According to r2SCAN, Pd2Pt2Cu5Au11 in P4/mmm, No. 123 has a net magnetic moment of 0.00 μB/atom.
At the HSE06 level, monocalcium aluminate in P21/m, No. 11 shows a calculated least direct gap of 6.91 eV.
According to r²SCAN+rVV10, the (110) surface of C4N4S3 in Pbcn has a surface energy of 0.14 J/m2.
At the HSE06 level, Ga2SiTe in P-4m2 shows a calculated band gap of 0.80 eV.